crystal & system & method & remark & result \\
\hline
elementary step *BF → *B + *F on Ir(100) & - & harmonic transition-state theory on rev-vdW-DF2 & this method missed its lab check on barriers & log10(k$_1$/s⁻¹), forward step, T = 200 °C -7.8; log10(k$_1$/s⁻¹), forward step, T = 300 °C -4.2; log10(k$_1$/s⁻¹), forward step, T = 400 °C -1.7; log10 of the site-normalized backward rate constant in s⁻¹ at unit coverages, 300 °C 6.6 \\
surface reaction N$_2$H$_4$* → NH$_2$NH* + H* over Ru(0001) at a chd coverage of 1.3 per nm² & 1.59 nm² cell, chd: 1,3-cyclohexadiene & harmonic transition-state theory on optB88-vdW//rev-vdW-DF2 & the same calculation in rev-vdW-DF2 missed its lab check on clean surfaces' barriers; the search may have missed a lower arrangement of the layer & log10(k$_1$/s⁻¹), forward step, T = 200 °C 7.2; log10(k$_1$/s⁻¹), forward step, T = 300 °C 8.3; log10(k$_1$/s⁻¹), forward step, T = 400 °C 9.1; log10 of the site-normalized backward rate constant in s⁻¹ at unit coverages, 300 °C 1.0 \\
the reaction SiHI* → SiI* + H* on Mo/Si-terminated tetragonal MoSi2(110) & - & harmonic transition-state theory on r2SCAN+rVV10//rev-vdW-DF2 & the same calculation in rev-vdW-DF2 missed its lab check on barriers; only an estimate, as no saddle converged; further bonds break past the saddle & log10(k$_1$/s⁻¹), forward step, T = 200 °C 12.6; log10(k$_1$/s⁻¹), forward step, T = 300 °C 12.6; log10(k$_1$/s⁻¹), forward step, T = 400 °C 12.6; log10 of the site-normalized backward rate constant in s⁻¹ at unit coverages, 300 °C 10.8 \\
the reaction Hf(HCl)(NH2)Cl* → Hf(NH2)Cl* + HCl* on Hf/N-terminated HfN(100) & - & harmonic transition-state theory on RPBE//rev-vdW-DF2 & freeing the products takes more than this barrier; a reactant or product has no intact minimum; further bonds break past the saddle & log10(k$_1$/s⁻¹), forward step, T = 200 °C 12.1; log10(k$_1$/s⁻¹), forward step, T = 300 °C 12.2; log10(k$_1$/s⁻¹), forward step, T = 400 °C 12.2 \\
IrH(PF$_3$)$_4$* → IrH(PF$_3$)$_3$* + PF$_3$* over the Si-terminated (011) facet of IrSi (b < a < c) & - & harmonic transition-state theory on RPBE//rev-vdW-DF2 & the reactant is unbound in this method, so this means little & log10(k$_1$/s⁻¹), forward step, T = 200 °C 8.7; log10(k$_1$/s⁻¹), forward step, T = 300 °C 9.4; log10(k$_1$/s⁻¹), forward step, T = 400 °C 9.9 \\
loss of one H atom from adsorbed CH$_3$OH to the Mo(110) surface, leaving CH$_2$OH* and H*, at a CO precoverage of 7.1 per nm² & in-plane cell area 1.12 nm² & harmonic transition-state theory on rev-vdW-DF2 & this method missed its lab check on clean surfaces' barriers & log10(k$_1$/s⁻¹), forward step, T = 200 °C 5.6; log10(k$_1$/s⁻¹), forward step, T = 300 °C 6.8; log10(k$_1$/s⁻¹), forward step, T = 400 °C 7.6; log10 of the site-normalized backward rate constant in s⁻¹ at unit coverages, 300 °C 6.4 \\
reaction Hf(N(CH3)2)2(Cp)* → Hf(N(CH3)2)2* + (Cp)* on Si-terminated HfSi(210) (axes b < c < a) & - & harmonic transition-state theory on rev-vdW-DF2 & this method missed its lab check on barriers; DFT didn't follow the whole path & log10(k$_1$/s⁻¹), forward step, T = 200 °C -0.1; log10(k$_1$/s⁻¹), forward step, T = 300 °C 2.4; log10(k$_1$/s⁻¹), forward step, T = 400 °C 4.3; log10 of the site-normalized backward rate constant in s⁻¹ at unit coverages, 300 °C 7.4 \\
reaction Al(C2H5)3* → Al(C2H5)2* + C2H5* on Al-terminated RuAl(100) precovered with 2.5 acac per nm² & 1.61 nm² cell, acac: acetylacetonate & harmonic transition-state theory on RPBE//rev-vdW-DF2 & may be too fast, as any rise to the separated fragments isn't counted; the reactant is unbound in this method, so this means little & log10(k$_1$/s⁻¹), forward step, T = 200 °C 0.6; log10(k$_1$/s⁻¹), forward step, T = 300 °C 2.8; log10(k$_1$/s⁻¹), forward step, T = 400 °C 4.3 \\
dissociation of adsorbed Mo(NH$_3$)(PF$_3$)$_3$ into adsorbed Mo(NH$_2$)(PF$_3$)$_3$ and H on Mo/N-terminated β-Mo$_2$N(001) & - & harmonic transition-state theory on optB88-vdW//rev-vdW-DF2 & the same calculation in rev-vdW-DF2 missed its lab check on barriers; only an estimate, as no saddle converged & log10(k$_1$/s⁻¹), forward step, T = 200 °C 7.5; log10(k$_1$/s⁻¹), forward step, T = 300 °C 8.3; log10(k$_1$/s⁻¹), forward step, T = 400 °C 8.8; log10 of the site-normalized backward rate constant in s⁻¹ at unit coverages, 300 °C -3.2 \\
dissociation of SiH$_2$Cl$_2$* into SiH$_2$Cl* and Cl* on the Si-terminated NbSi$_2$(10$\bar{1}$2) surface precovered with 13.7 Si atoms/nm² & in-plane cell area 1.53 nm² & harmonic transition-state theory on r2SCAN+rVV10//rev-vdW-DF2 & the same calculation in rev-vdW-DF2 missed its lab check on clean surfaces' barriers; the layer has a lower arrangement that the search missed & log10(k$_1$/s⁻¹), forward step, T = 200 °C 5.6; log10(k$_1$/s⁻¹), forward step, T = 300 °C 6.6; log10(k$_1$/s⁻¹), forward step, T = 400 °C 7.4; log10 of the reaction probability per gas-surface collision at 300 °C -5.5 \\
reaction Ni(CH2CHCH2)(Cp)* + O* → Ni(CH2CHCH2)* + cyclo[CH(O)CHCHCHCH]* on Ni(111) & - & harmonic transition-state theory on optB88-vdW//rev-vdW-DF2 & the same calculation in rev-vdW-DF2 missed its lab check on barriers; the path may rise further; a lower minimum lies just before the saddle; only an estimate, as no saddle converged & base-10 logarithm of the per-site forward rate constant in s⁻¹ at 200 °C and unit coverages 8.7; base-10 logarithm of the per-site forward rate constant in s⁻¹ at 300 °C and unit coverages 9.3; base-10 logarithm of the per-site forward rate constant in s⁻¹ at 400 °C and unit coverages 9.7 \\
reaction Rh(EtCp)(cod)* + H* → Rh(cod)* + EtCpH* on Rh(111) precovered with 10.2 H per nm² & 1.57 nm² cell, EtCpH: 1-ethylcyclopentadiene, cod: 1,5-cyclooctadiene & harmonic transition-state theory on optB88-vdW//rev-vdW-DF2 & the same calculation in rev-vdW-DF2 missed its lab check on clean surfaces' barriers; the barrier may be too high, as the path starts above the reactants' lowest state; the path may rise further; a lower path may have been missed; only an estimate, as no saddle converged; may be too fast, as any rise to the separated fragments isn't counted & base-10 logarithm of the per-site forward rate constant in s⁻¹ at 200 °C and unit coverages -1.0; base-10 logarithm of the per-site forward rate constant in s⁻¹ at 300 °C and unit coverages 1.4; base-10 logarithm of the per-site forward rate constant in s⁻¹ at 400 °C and unit coverages 3.1 \\
reaction Si(CH$_3$)(CHCH$_2$)* → SiCHCH$_2$* + CH$_3$* on Al/Cu-terminated θ-CuAl$_2$(101) & - & harmonic transition-state theory on r2SCAN+rVV10//rev-vdW-DF2 & the same calculation in rev-vdW-DF2 missed its lab check on barriers; the surface itself rearranges & log10(k$_1$/s⁻¹), forward step, T = 200 °C -0.9; log10(k$_1$/s⁻¹), forward step, T = 300 °C 1.5; log10(k$_1$/s⁻¹), forward step, T = 400 °C 3.2 \\
reaction Ti(Cp)* + H* → Ti* + CpH* on Si/Ti-terminated C54-TiSi2(131) (axes a < b < c) & - & harmonic transition-state theory on optB88-vdW//rev-vdW-DF2 & the same calculation in rev-vdW-DF2 missed its lab check on barriers; only an estimate, as no saddle converged & base-10 logarithm of the per-site forward rate constant in s⁻¹ at 200 °C and unit coverages -13.8; base-10 logarithm of the per-site forward rate constant in s⁻¹ at 300 °C and unit coverages -9.0; base-10 logarithm of the per-site forward rate constant in s⁻¹ at 400 °C and unit coverages -5.7; log10 of the site-normalized backward rate constant in s⁻¹ at unit coverages, 300 °C 5.9 \\
SiH$_2$I$_2$* → SiH$_2$I* + I* on Cl-precovered, Si-terminated Mo$_3$Si(110) (8.9 Cl/nm²) & in-plane cell area 1.35 nm² & harmonic transition-state theory on r2SCAN+rVV10//rev-vdW-DF2 & the same calculation in rev-vdW-DF2 missed its lab check on clean surfaces' barriers; it may split as it lands; the layer rearranges into a higher form than its reference, and a lower one may exist & log10(k$_1$/s⁻¹), forward step, T = 200 °C -21.8; log10(k$_1$/s⁻¹), forward step, T = 300 °C -15.9; log10(k$_1$/s⁻¹), forward step, T = 400 °C -11.8 \\
Si$_2$Cl$_6$(ads) → SiCl$_2$SiCl$_3$(ads) + Cl(ads) on CoSi$_2$(110) with mixed Co/Si termination & - & harmonic transition-state theory on r2SCAN+rVV10//rev-vdW-DF2 & the same calculation in rev-vdW-DF2 missed its lab check on barriers; DFT didn't follow the whole path & log10(k$_1$/s⁻¹), forward step, T = 200 °C 7.6; log10(k$_1$/s⁻¹), forward step, T = 300 °C 8.4; log10(k$_1$/s⁻¹), forward step, T = 400 °C 8.9; log10 of the site-normalized backward rate constant in s⁻¹ at unit coverages, 300 °C -3.1; log10 of the reaction probability per gas-surface collision at 300 °C -3.1 \\